Calculated properties

[hybrid DFT (HSE06)] c-indium sesquioxide, pair made of Mg incorporated on the In sublattice and Ga incorporated on the In sublattice, charge 0, spin 1/2, on the In site with 6 O at a mean 2.18 Å and the In site with 6 O at a mean 2.19 Å, about C1 symmetry, nucleus: Ga with 6 O at 2.00 to 2.15 Å, part of the defect, 2.15 Å from the atom with the most spin (remark: a lower, rearranged state exists; the isotropic part lacks core polarization): ⁶⁹Ga isotropic hyperfine coupling = -45.5 MHz, axial hyperfine coupling constant b of ⁶⁹Ga (with A∥ = a + 2b) = -0.63 MHz
[hybrid DFT (HSE06)] monoclinic gallia, Re incorporated on the Ga sublattice, charge +3, spin 1/2, on the Ga site with 6 O at a mean 2.00 Å, about Cs symmetry, nucleus: Ga with 4 O at 1.81 to 1.92 Å, 3.42 Å from the atom with the most spin, mean of 2 alike (remark: the isotropic part lacks core polarization): ⁶⁹Ga isotropic hyperfine coupling = 50.9 MHz, axial hyperfine coupling constant b of ⁶⁹Ga (with A∥ = a + 2b) = 4.19 MHz
[r²SCAN on HSE06 geometries] wurtzite GaN [P63mc], Li on Ga's site next to Mn on Ga's site, charge +1, spin 1/2, about Cs symmetry, nucleus: Ga with 4 N at 1.92 to 1.96 Å, 6.12 Å from the atom with the most spin, mean of 2 alike (remark: the ground state is unsure; may not be the lowest state of this charge; may be spin-contaminated; the isotropic part lacks core polarization; in a test radical the isotropic part was over 25% off the all-electron value): ⁶⁹Ga isotropic hyperfine coupling = 93.2 MHz, axial hyperfine coupling constant b of ⁶⁹Ga (with A∥ = a + 2b) = 0.15 MHz
[DD-PBE0 on HSE06 geometries] carbon [Fd-3m, #227], substitutional Ga, charge +1, spin 1, about C3v symmetry, nucleus: Ga with 4 C at 1.76 to 1.82 Å, part of the defect, 1.82 Å from the atom with the most spin (remark: probably depends on the cell's size; the isotropic part lacks core polarization): ⁶⁹Ga isotropic hyperfine coupling = -125 MHz, axial hyperfine coupling constant b of ⁶⁹Ga (with A∥ = a + 2b) = -33.3 MHz